Calculated properties

Au on the Y site in YAl₃N₄ (Cm, no. 8) (ordered alloy) was studied in DD-RSH-CAM (remark: spin-orbit coupling matters here, and is left out; less sure for a partly filled d or f shell), where its charge-state transition level (2+/0) referenced to the VBM equals 1.54 eV, its charge-state transition level (2+/0) under the CBM equals 2.72 eV, its charge-state transition level (0/-) referenced to the VBM equals 2.06 eV, its charge-state transition level (0/-) under the CBM equals 2.20 eV, its charge-state transition level (-/2-) referenced to the VBM equals 2.81 eV and its charge-state transition level (-/2-) under the CBM equals 1.45 eV.